First-principles data

According to r2SCAN+rVV10, La8GeAs3Se4 (space group R-3m, rhombohedral) has a colour CIELAB (L*) of 58, a colour CIELAB (a*) of -4, a colour CIELAB (b*) of -6 and a colour CIELAB (C*) of 7.